{"compound": "Lu2O2(O2)", "space_group": "C2/m", "system": "Cl on O's site, site 4i at 0.4 0 0.55, in equilibrium with the phases into which the crystal would decompose", "method": "r2SCAN with HSE06 band edges", "formation energy in the +1 charge state with the Fermi level at the valence band maximum [eV]": 1.97, "formation energy in the 0 charge state with the Fermi level at the valence band maximum [eV]": 4.28, "formation energy in the -1 charge state with the Fermi level at the valence band maximum [eV]": 7.20}
{"compound": "ThNBr", "space_group": "P4/nmm", "system": "Br-site Se (SeBr), Δμ at the growth limit of lowest defect ΔHf", "method": "r2SCAN+rVV10 with HSE06 band edges", "remark": "further charges may be stable", "formation energy in the +1 charge state with the Fermi level at the valence band maximum [eV]": 1.37, "formation energy in the 0 charge state with the Fermi level at the valence band maximum [eV]": 1.26, "formation energy in the -1 charge state with the Fermi level at the valence band maximum [eV]": 2.09}
{"compound": "Si2CN4", "space_group": "Aea2", "system": "Si-site P (PSi), in equilibrium with the competing phases the host would decompose into", "method": "r2SCAN with HSE06 band edges", "formation energy in the +1 charge state with the Fermi level at the valence band maximum [eV]": -1.95, "formation energy in the 0 charge state with the Fermi level at the valence band maximum [eV]": 2.43, "formation energy in the -1 charge state with the Fermi level at the valence band maximum [eV]": 5.53}
{"compound": "SnGa2MgAs4", "space_group": "I-42m", "system": "Ga vacancy (VGa), Δμ at the growth limit of lowest defect ΔHf", "method": "r2SCAN+rVV10 with HSE06 band edges", "remark": "further charges may be stable", "formation energy in the +1 charge state with the Fermi level at the valence band maximum [eV]": 1.34, "formation energy in the 0 charge state with the Fermi level at the valence band maximum [eV]": 2.17, "formation energy in the -1 charge state with the Fermi level at the valence band maximum [eV]": 2.98, "formation energy in the -2 charge state with the Fermi level at the valence band maximum [eV]": 3.80, "formation energy in the -3 charge state with the Fermi level at the valence band maximum [eV]": 4.72}